Computed values

According to DFT-r2SCAN, SrBe6ON4 in C2/c has a CBM effective mass of 0.65 m_0. At the r2SCAN+rVV10 level, Tl$_3$Ge$_2$Br$_7$ in I4/mmm shows a CBM effective mass of 0.23 m_0. According to r2SCAN+rVV10, MnSnS$_4$ in P2/m has a CBM effective mass of 0.71 m_0. According to r2SCAN+U, Mn$_7$FeO$_{10}$Cl$_3$ in Fm$\bar{3}$m has a CBM effective mass of 1.10 m_0. According to r2SCAN+rVV10, cubic K$_3$Sb has a CBM effective mass of 0.18 m_0. According to DFT-r2SCAN, RbYSiO$_4$ in P2$_1$/m has a CBM effective mass of 0.53 m_0. According to r2SCAN+rVV10, AgMn(IO$_3$)$_3$ in P$\bar{1}$ has a CBM effective mass of 2.10 m_0. At the DFT-r2SCAN level, Zr3N4 in Pnma shows a CBM effective mass of 1.60 m_0. At the r2SCAN+U+rVV10 level, Ca$_2$MnBr$_6$ in P$\bar{3}$1m shows a CBM effective mass of 2.40 m_0. According to r2SCAN+U, MgW$_4$O$_{12}$ in P1 has a CBM effective mass of 1.30 m_0. At the DFT-r2SCAN level, α-Sr2V2O7 in P-1 shows a CBM effective mass of 11.00 m_0. At the r2SCAN+U level, CrVO$_3$ in P1 shows a CBM effective mass of 11.00 m_0. According to DFT-r2SCAN, MgZn$_2$CrN$_4$ in Pmn2$_1$ has a CBM effective mass of 2.00 m_0. According to DFT-r2SCAN, AgScV2O7 in C2 has a CBM effective mass of 2.90 m_0. At the DFT-r2SCAN level, Be$_2$Si$_2$AsP$_3$ in C2 shows a CBM effective mass of 0.41 m_0. At the r2SCAN+rVV10 level, C6H8CdI2N4 in C2/c shows a CBM effective mass of 2.10 m_0. According to DFT-r2SCAN, Y$_3$Bi$_5$O$_{12}$ in I$\bar{4}$3m has a CBM effective mass of 2.20 m_0. According to DFT-r2SCAN, Na3LiSn2O6 in C2/m has a CBM effective mass of 0.37 m_0. At the r2SCAN+U level, CoTe$_6$O$_{13}$ in P$\bar{1}$ shows a CBM effective mass of 4.70 m_0. At the r2SCAN+U level, KNi$_2$O$_4$ in P$\bar{1}$ shows a CBM effective mass of 1.80 m_0. At the r2SCAN+rVV10 level, Ga(NH$_3$)F$_3$ in Aem2 shows a CBM effective mass of 0.53 m_0. According to r2SCAN+U, Zn$_2$Ni$_3$O$_8$ in C2/m has a CBM effective mass of 1.70 m_0. According to r2SCAN+rVV10, Na$_2$ZnBr$_4$ in Pnma has a CBM effective mass of 0.39 m_0. At the r2SCAN+rVV10 level, IrBr$_2$Cl$_6$ in C2/c shows a CBM effective mass of 38.00 m_0. According to r2SCAN+rVV10, Sr2InGaTe5 in Cmc21 has a CBM effective mass of 0.38 m_0. At the DFT-r2SCAN level, La$_2$OSeF$_2$ in R$\bar{3}$m shows a CBM effective mass of 1.70 m_0. At the DFT-r2SCAN level, SrBi$_4$Si$_3$O$_{13}$ in P6$_3$ shows a CBM effective mass of 2.20 m_0. At the DFT-r2SCAN level, LaInS$_3$ in P2$_1$/m shows a CBM effective mass of 0.66 m_0. At the r2SCAN+U+rVV10 level, Mg$_2$CoI$_6$ in P$\bar{3}$1m shows a CBM effective mass of 7.80 m_0. At the DFT-r2SCAN level, Cu2ZnSiTe2S2 in Fmm2 shows a CBM effective mass of 0.32 m_0. At the DFT-r2SCAN level, Ba3Ti3O6(BO3)2 in P-62m shows a CBM effective mass of 1.20 m_0. According to r2SCAN+rVV10, Li3PaSn2Te6 in C2/m has a CBM effective mass of 38.00 m_0.